Calculated properties

trigonal Cs3Nb2O8Pu (P-3m1, #164) / r2SCAN+U / principal EFG component Vzz at the Nb site: -0.68 ×10²¹ V/m² / asymmetry parameter η of the Nb EFG tensor: 0.02 / magnitude of the Nb quadrupole coupling constant: 5.25 MHz / highest-frequency Nb NQR line: 0.876 MHz
rhombohedral InO6RhSr3 (R-3c, #167) / r2SCAN / principal EFG component Vzz at the Sr site: 4.38 ×10²¹ V/m² / asymmetry parameter η of the Sr EFG tensor: 0.03 / magnitude of the Sr quadrupole coupling constant: 32.3 MHz / highest-frequency Sr NQR line: 5.38 MHz / principal EFG component Vzz at the In site: -9.02 ×10²¹ V/m² / asymmetry parameter η of the In EFG tensor: 0.00
cubic Cs2F6IrNa (Fm-3m, #225) / r2SCAN / principal EFG component Vzz at the Cs site: 0.00 ×10²¹ V/m² / principal EFG component Vzz at the Na site: 0.00 ×10²¹ V/m² / principal EFG component Vzz at the Ir site: 0.00 ×10²¹ V/m² / principal EFG component Vzz at the F site: 15.6 ×10²¹ V/m² / asymmetry parameter η of the F EFG tensor: 0.00
trigonal PbS6TaU (P-31c, #163) / r2SCAN+rVV10 / principal EFG component Vzz at the S site: 3.92 ×10²¹ V/m² / asymmetry parameter η of the S EFG tensor: 0.18 / magnitude of the S quadrupole coupling constant: 6.58 MHz / highest-frequency S NQR line: 3.31 MHz
trigonal CsKO3Se (P-3m1, #164) / r2SCAN / principal EFG component Vzz at the O site: 13.5 ×10²¹ V/m² / asymmetry parameter η of the O EFG tensor: 0.05 / magnitude of the O quadrupole coupling constant: 8.38 MHz / highest-frequency O NQR line: 2.51 MHz
monoclinic Bi2SbSc4Se (P2/m, #10) / r2SCAN+rVV10 / principal EFG component Vzz at the Sb site: 0.58 ×10²¹ V/m² / asymmetry parameter η of the Sb EFG tensor: 0.64 / magnitude of the Sb quadrupole coupling constant: 7.62 MHz / highest-frequency Sb NQR line: 2.14 MHz / principal EFG component Vzz at the Se site: 2.06 ×10²¹ V/m² / asymmetry parameter η of the Se EFG tensor: 0.38
hexagonal ordered W0.5Mo0.5CoP2 (P-6m2, #187) / r2SCAN / principal EFG component Vzz at the W site: -15.0 ×10²¹ V/m² / asymmetry parameter η of the W EFG tensor: 0.00 / principal EFG component Vzz at the Mo site: -5.12 ×10²¹ V/m² / asymmetry parameter η of the Mo EFG tensor: 0.00 / magnitude of the Mo quadrupole coupling constant: 2.72 MHz / highest-frequency Mo NQR line: 0.817 MHz
monoclinic Cu2La3Sn4 (C2/m, #12) / r2SCAN / principal EFG component Vzz at the Cu site: 3.05 ×10²¹ V/m² / asymmetry parameter η of the Cu EFG tensor: 0.64 / magnitude of the Cu quadrupole coupling constant: 16.2 MHz / highest-frequency Cu NQR line: 8.66 MHz